Ba5Hf5Ge2S19 (P21) was studied in r2SCAN, where its electronic contribution to the dielectric constant equals 7.41.
Within r2SCAN, KBiC2O6 (C2/c) is found to have an electronic contribution to the dielectric constant of 3.10, a lowest optical phonon frequency ω_opt(Γ) of 52 cm-1 and a maximum phonon frequency ω_max at Γ (with NAC) of 1564 cm-1.
thortveitite-type cadmium pyrovanadate was studied in r2SCAN, where its electronic contribution to the dielectric constant equals 4.27, its lowest optical phonon frequency ω_opt(Γ) equals 83 cm-1 and its maximum phonon frequency ω_max at Γ (with NAC) equals 996 cm-1.
Within r2SCAN, TiNa2GeO5 (Ima2) is found to have an electronic contribution to the dielectric constant of 3.82, a min. optical phonon freq. of 126 cm-1, a maximum phonon frequency ω_max at Γ (with NAC) of 904 cm-1 and a 1/ε∞ − 1/ε_0 of 0.200.
Within PBEsol, CuTaN2 (P21/m) is found to have an electronic contribution to the dielectric constant of 13.40, a lowest optical phonon frequency ω_opt(Γ) of 80 cm-1, a maximum phonon frequency ω_max at Γ (with NAC) of 780 cm-1 and an average frequency of the IR-active modes of 179 cm-1.
Within r2SCAN, tungsten bronze Nb5LaK2O15 is found to have an electronic contribution to the dielectric constant of 5.41, a min. optical phonon freq. of -211 cm-1, a maximum phonon frequency ω_max at Γ (with NAC) of 926 cm-1, a highest principal index of refraction of 2.36 and a largest principal Born effective charge of Nb of 10.28 e.
calcium chlorite (Ca(ClO2)2) (C2/m) was studied in r2SCAN, where its electronic contribution to the dielectric constant equals 2.74.
Within r2SCAN, TlInSe2 (P2/m) is found to have an electronic contribution to the dielectric constant of 12.96.